At the rev-vdW-DF2 level, SbFeO2S (Pmm2, orthorhombic) shows a mass per unit volume of 5.336 g cm⁻³, an average nearest-neighbor distance ⟨d_NN⟩ of 2.026 Å, an a of 3.532 Å, a lattice parameter b of 4.257 Å, a lattice parameter c of 5.001 Å and an average Sb-site bond length (8 nearest neighbors) of 2.711 Å.
At the r2SCAN meta-GGA level, WMoO6 (P4/nmm) shows a mean atomic volume of 14.1 Å³ per atom.
According to DFT-LDA, In3AsSb2 (Cm, monoclinic) (P1 ordered phase, 50% dissimilar pairs) (remark: doubtful: it includes the strain energy of another functional's geometry) has a ΔE vs. Imm2 order of 4.957 meV per atom.
According to DFT (PBEsol), Ta3NiSi4 (Pm, monoclinic) (-1.5% isotropic strain within the (001) plane) (remark: doubtful: the average over energy may be far from the value at the Fermi level itself, and can even change the other way) has a density of states N(E) averaged over approximately E_F ± 0.2 eV of 0.411 states/eV per atom.
According to PW91, Cs5SeCl3 (P-62m) has an average electron effective mass of 0.62 m₀.
According to r2SCAN meta-GGA, Nb2O5 (niobia) (Pbam, orthorhombic) (uniaxial [010] strain of -0.5%) (remark: without LO-TO splitting) has a top zone-centre optical mode of 995 1/cm. As measured, unstrained Nb2O5 (H, P2/m) has a highest zone-centre phonon of 995 cm⁻¹ (298 K).
At the MACE-MPA-0 (machine-learned potential) level, H2InCrO4 (Pm) (remark: without LO-TO splitting) shows a top zone-centre optical mode of 2272 1/cm.
At the DFT (PBEsol) level, TiMoPt4 (F-43m) shows a mass per unit volume of 16.03 g cm⁻³, an average nearest-neighbor distance ⟨d_NN⟩ of 2.712 Å, an a of 7.261 Å and an average Pt-site bond length (6 nearest neighbors) of 2.567 Å.
According to DFT (PBEsol), a sheet of WSe2 has a calculated bandgap of 1.68 eV.
According to DFT (PBEsol), CaZn2 (Imma, orthorhombic) has an enthalpy of formation of -0.28 eV/atom. In the lab, CaZn2 (Imma) shows a formation enthalpy of -22.5 kcal/mol, or -0.325 eV/atom (298 K).
According to DFT (PBEsol), Fe4N (tetrairon nitride) (Pm-3m, cubic) (uniaxial [001] strain of -0.5%) has a density of states N(E) averaged over approximately E_F ± 0.2 eV of 1.196 states/eV per atom, a DOS spin polarization near E_F of -35.35 %, a largest local magnetic moment (spin contribution) of 2.944 μ_B, a strain energy E_s of 0.157 meV per atom and a longitudinal stress in uniaxial tension (+) or compression (−) of -1.206 GPa. In the lab, unstrained Fe4N (γ' antiperovskite, Pm-3m) shows an ordered moment of 2.98 μB (for Fe, corner site Fe I).
At the DFT (PBEsol) level, ordered Sn0.25Ge0.375Si0.375 (Cm, monoclinic) (uniaxial [100] strain of +2%) shows a mean atomic volume of 24.5 Å³ per atom.
According to PBE+D3(BJ), β-gallium(II) sulfide (P6_3/mmc, hexagonal) (+3% isotropic strain within the (0001) plane) has a strain energy E_s of 14.51 meV per atom and a ⟨σ_∥⟩ (tension positive) of 3.572 GPa.
According to PBE+D3, ordered InP0.5Sb0.5 (P3m1, trigonal) (ε_biax = +1% in the (0001) plane, all other strains zero) has a density of states N(E) averaged over approximately E_F ± 0.2 eV of 0.052 states/eV per atom.
According to DFT (PBEsol), Ag2PdBr4 (P4/mmm, tetragonal) has a mean atomic volume of 24.8 Å³ per atom.
At the DFT (PBE) level, trigonal selenium shows an incompressibility of 9 GPa. Experiment gives it a bulk modulus of 9.1 GPa (hexagonal, 298 K).